formula  symmetry  case  theory  remark  result  observed
LaYAl2O6  R32  Pb substituting for Al (Pb_Al), 1 in 8  PBE  doubtful: it includes the strain energy of another functional's geometry  substitution energy 8.6 eV  -
metallic lithium (Li)  P-3m1  substitutional Ag dopant (Ag_Li), 1 in 72  PBEsol  -  density of states within about 0.4 eV of the Fermi energy 0.464 states/eV per atom  -
CuSnO2  P4mm  2D sheet, 3 layers  PBE+D3  -  cleavage energy 0.5 J/m^2  -
CdHgSSe  Pmm2  neutral Se on the Hg site (Se_Hg), 32-atom cell, from the pure elements  r²SCAN  doubtful: it includes the strain energy of another functional's geometry  defect formation enthalpy ΔHf 2.0 eV  -
cubic perovskite strontium titanium oxide  -  -  PBEsol  -  bulk modulus K 186 GPa  bulk modulus 179 GPa
β-GaS  P63/mmc  sheet, 1 layer  PBE+D3(BJ)  doubtful  hole effective mass mh* harmonically averaged over directions 3.651 m0  -
RuGeO4  Cmmm  (010) facet, 9.5 Å film  r²SCAN  -  density of states within about 0.2 eV of the Fermi energy 0.544 states/eV per atom  -
rock salt magnesium sulphide  -  neutral interstitial Cu atom (Cu_i), 32-atom cell, Mg-rich  PBEsol  doubtful  defect formation enthalpy ΔHf 3.1 eV  -
Pb3S2Se  I4/mmm  P substituting for S (P_S), 1 in 10  PET-MAD-S 1.6 (machine-learned potential)  -  substitution energy 1.5 eV  -
MgZn5S6  Cm  neutral vacant S site (Va_S) (site 1 of 6), 36-atom cell  r²SCAN  -  calculated widest band gap in the vicinity of the Fermi level 2.435 eV; calculated E_gap (HOMO-LUMO) 2.435 eV  -
ordered PdGe0.5Si0.5  Pmn2_1  -  PBEsol  -  density of states within about 0.4 eV of the Fermi energy 0.273 states/eV per atom  -
Ge2N2O  Cmc2_1  (010) facet, 8.8 Å film  HSE06@PBE  -  calculated direct band gap 2.909 eV  -
NbWSSe3  P3m1  neutral W interstitial (W_i), 24-atom cell  PBE+D3(BJ)  -  greatest distance moved by any host atom 0.163 Å  -
rock salt strontia  Fm-3m  (001) facet, 15.6 Å film  HSE06  -  E_vac − E_CBM 1.1 eV  SrO (Fm-3m): electron affinity 1 eV
ordered AlP0.5Sb0.5  P3m1  (11-20) facet, 6.1 Å film  HSEsol  -  calculated direct band gap 1.448 eV  -
TiSiN2O  P2_1  -  r²SCAN+D3(BJ)-ATM  -  E_f -1.9 eV atom⁻¹  -
SrCuP  P6_3/mmc  neutral vacant P site (Va_P), 24-atom cell, from the pure elements  PET-OMat-S (machine-learned potential)  -  defect formation enthalpy ΔHf 3.6 eV  -
HfZrBr3Cl5  P1  -  PBE+D3(BJ)  -  avg. NN distance (Br) 2.529 Å  -
PdTeSe  P3m1  (11-20) surface, 9.8 Å film  PBE  -  average nearest-neighbor distance 2.534 Å; z_max − z_min of the slab's atomic positions 7.584 Å; shortest interatomic distance 2.470 Å  -
Bi2InSbTe3Se3  -  sheet  PBE+D3(BJ)  -  ionisation energy 5.4 eV  -
CdCl2  P-4m2  sheet, 1 layer  PBE+D3  -  ionisation energy 7.9 eV  -
CdAs  Pbca  (001) facet, 12.3 Å film  MACE-MPA-0 (machine-learned potential)  -  surface energy 0.4 J/m^2  -
Mg2ZnO3  Immm  (001) facet, 4.5 Å film  PBE  -  E_vac − E_CBM 3.5 eV  -
NaMoO2  R-3m  -  PBEsol  -  density of states within about 0.2 eV of the Fermi energy 0.268 states/eV per atom; average Fermi velocity 6.495 10⁵ m/s  -